Ir1 Mg3 Y1 (P2_1/m, No. 11) was studied in r2SCAN, where its plasma frequency equals 3.98 eV, its Fermi-surface rms average of vF equals 4.86 ×10⁵ m/s, its ρ0 × λ equals 16.6 ×10⁻¹⁶ Ω m², its min. plasma freq. equals 3.54 eV, its maximum plasma energy ħω_p equals 4.59 eV and its product of bulk resistivity and mean free path (ρ0λ) along the optimal axis equals 12.5 ×10⁻¹⁶ Ω m².
Al1 Nb6 Ru1 (Pm-3, No. 200) was studied in r2SCAN, where its stiffness coefficient c11 equals 359 GPa, its stiffness coefficient c12 equals 111 GPa and its stiffness coefficient c44 equals 65.8 GPa.
AlRh2O6 (P42/mnm) was studied in r2SCAN, where its V/N equals 9.9 Å^3/atom.
Within HSE06, Bi1 Mn1 O6 Sb1 (P4_2nm, No. 102) is found to have a calculated electronic band gap of 0.00 eV.
Co1 Rb2 Te2 (Ibam, No. 72) was studied in r2SCAN+rVV10, where its modulus of the cobalt nuclear quadrupole coupling e²Qq/h equals 14.1 MHz, its highest Co NQR frequency equals 2.86 MHz, its electric field gradient (EFG) Vzz at tellurium nuclei equals -14.1 ×10²¹ V/m² and its EFG asymmetry (Te) equals 0.03.
Within r2SCAN+rVV10, I4 Pu1 Sr1 (C2/m, No. 12) is found to have a magnetization M of 1.00 μB/atom.
Co1 O24 P6 Ti3 V2 (P1, No. 1) was studied in r2SCAN+U, where its avg. Bader vol. (Co) equals 8.8 Å³, its avg. Bader vol. (Ti) equals 6.9 Å³, its avg. Bader vol. (V) equals 11.7 Å³, its avg. Bader vol. (P) equals 2.8 Å³ and its avg. Bader vol. (O) equals 15.2 Å³.
Cu2 Dy2 In1 (P4/mbm, No. 127) was studied in r2SCAN, where its V/N equals 20.7 Å^3/atom.
Within r2SCAN, Ag1 Hf1 Pd1 Ti1 (P4mm, No. 99) is found to have an average Hf Bader charge of 0.88 e, an average Ti Bader charge of 0.83 e, an average Pd Bader charge of -1.04 e and an average Ag Bader charge of -0.67 e.
Within r2SCAN, Au1 Pd1 Rh1 V1 (P4mm, No. 99) is found to have a V 3d projected DOS at the Fermi level (states/eV per V atom) of 1.10, a Rh 4d projected DOS at the Fermi level (states/eV per Rh atom) of 0.58, a Pd 4d projected DOS at the Fermi level (states/eV per Pd atom) of 0.30 and an Au 5d projected DOS at the Fermi level (states/eV per Au atom) of 0.17.
Within r2SCAN, Ta2Rh3Pd3 (Pmmm) is found to have an imaginary part of the interband dielectric function at 0.5 eV of 20, an imaginary part of the interband dielectric function at 0.75 eV of 24, an imaginary part of the interband dielectric function at 1 eV of 27, an imaginary part of the interband dielectric function at 1.25 eV of 36, an imaginary part of the interband dielectric function at 1.5 eV of 33 and an imaginary part of the interband dielectric function at 2 eV of 44.
Hf3Nb2Ge3 (P63/mcm) was studied in r2SCAN, where its plasma frequency equals 2.68 eV, its Fermi-surface rms average of vF equals 3.05 ×10⁵ m/s, its ρ0 × λ equals 23.1 ×10⁻¹⁶ Ω m², its min. plasma freq. equals 2.22 eV, its maximum plasma energy ħω_p equals 3.41 eV and its product of bulk resistivity and mean free path (ρ0λ) along the optimal axis equals 17.1 ×10⁻¹⁶ Ω m².